Calculated properties

[r2SCAN meta-GGA] Pb₂Cd₃SeTe₄ in I4mm, no. 107: lattice constant a = 4.430 Å, lattice constant c = 30.56 Å, density = 7.426 g/cm³, mean distance to the nearest neighbour = 2.959 Å